{"formula": "Al10 Nb1 Ta1", "sg": "P312", "case": "(0001) plane strained biaxially by +2.25%, remaining dimensions unchanged", "xc": "DFT (PBE)", "remark": "doubtful", "density of states within about 0.4 eV of the Fermi level [states/eV per atom]": 0.484}